DFT results

compound	symmetry	functional	result	lab value
RhSi2P2	C2/c	DFT-r2SCAN	density 4.43 g/cm³; cohesive energy 4.67 eV/atom; states at Fermi level 0.264 per eV per atom	-
LuCd2	P6/mmm	r2SCAN+rVV10	density 9.78 g/cm³; energy above competing phases -16 meV/atom; cohesive energy 2.72 eV/atom; states at Fermi level 0.56 per eV per atom	-
sodium calcium iron fluoride NaCaFeF6	P3	DFT-r2SCAN	density 3.67 g/cm³; energy above competing phases 50 meV/atom; cohesive energy 4.67 eV/atom	-
GaRhO3	P63/mmc	DFT-r2SCAN	density 7.05 g/cm³; cohesive energy 4.86 eV/atom	-
La4AsP3	Pm-3m	DFT-PBEsol	density 5.53 g/cm³; states at Fermi level 0.08 per eV per atom	-
CaZnPCl	P6_3mc	r2SCAN+rVV10	density 3.21 g/cm³; energy above competing phases 106 meV/atom; cohesive energy 3.66 eV/atom	-
sellaite (MgF2)	-	DFT-r2SCAN	density 3.18 g/cm³; energy above competing phases -3803 meV/atom; cohesive energy 4.99 eV/atom	density = 3.177 g/cm³ (sellaite, rutile type, 291 K, X-ray diffraction), cohesive energy = 4.91 eV per atom (heats of formation)
Th3C2As	P6_3/mmc	DFT-r2SCAN	density 9.98 g/cm³; cohesive energy 6.77 eV/atom; states at Fermi level 0.277 per eV per atom	-
bismuth zinc fluoride BiZnF6	R-3	r2SCAN+rVV10	density 5.78 g/cm³; energy above competing phases 66 meV/atom; cohesive energy 3.54 eV/atom; states at Fermi level 0.34 per eV per atom	-
thallium yttrium tin chloride TlYSnCl6	P3	r2SCAN+rVV10	density 4.69 g/cm³; cohesive energy 3.88 eV/atom	-
zinc beryllium nitride ZnBe2N2	I4/mmm	DFT-r2SCAN	density 3.68 g/cm³; cohesive energy 4.53 eV/atom	-
KCl3	Pbca	r2SCAN+rVV10	density 2.18 g/cm³; energy above competing phases 14 meV/atom; cohesive energy 2.48 eV/atom	-